{"compound": "the aqueous equilibrium HSO3⁻ ⇌ SO3²⁻ + H⁺", "system": "ligand, in any protonation state: sulfite", "method": "r²SCAN-D4/SMD//B3LYP-D4 with no outer waters and a literature proton hydration energy", "remark": "the same calculation in ωB97M-V/SMD missed its lab check; the method's mean absolute error on like measurements is 3.4 log units", "−log Ka at 25 °C": 16.9}
{"compound": "ionization equilibrium [Al(SO4)(H2O)5]⁺ ⇌ H⁺ + [Al(SO4)(OH)(H2O)4] in aqueous media", "system": "ligand, in any protonation state: sulfate", "method": "r²SCAN-D4/SMD//B3LYP-D4 with no outer waters and a literature proton hydration energy", "remark": "the same calculation in ωB97M-V/SMD missed its lab check; the method's mean absolute error on like measurements is 4.0 log units", "−log Ka at 25 °C": 1.6}